First-principles data

compound & symmetry & case & method & result \\
\hline
chalcopyrite CdGeAs2 & I-42d & -1.5% uniaxial strain along [110] & MACE-MPA-0+D3(BJ) (machine-learned potential) & lowest optical phonon at the zone centre (negative if imaginary) 30.23 cm⁻¹ \\
CuGaHg₂Te₄ & I4̄2m, No. 121 & - & r2SCAN & lowest optical phonon at the zone centre (negative if imaginary) 31.53 cm⁻¹; mean lattice thermal conductivity at 300 K 1.643 W/(m K); lattice thermal conductivity across the c axis at 300 K 1.840 W/(m K); lattice thermal conductivity along the c axis at 300 K 1.249 W/(m K); mean lattice thermal conductivity at 300 K with a single isotope of each element 1.653 W/(m K) \\